{"compound": "ilmenite-type ZnGeO₃", "system": "Bi-on-Zn substitution (Bi(Zn)), 1 in 8", "method": "rev-vdW-DF2", "substitution energy [eV]": 3.20}
{"compound": "A15 V₃Au", "space_group": "Pm3̄n, no. 223", "system": "Co-on-Au substitution (Co(Au)), 1 in 8", "method": "HSE06", "substitution energy [eV]": 0.18}
{"compound": "monoclinic AlNbO₄", "system": "Ta-on-Al substitution (Ta(Al)), 1 in 6", "method": "OFR2", "remark": "doubtful: it includes the strain energy of another functional's geometry", "substitution energy [eV]": 2.44}
{"compound": "MAX-phase Mo₂GaC", "system": "Cr-on-Ga substitution (Cr(Ga)), 1 in 8", "method": "HSE06", "substitution energy [eV]": 1.05}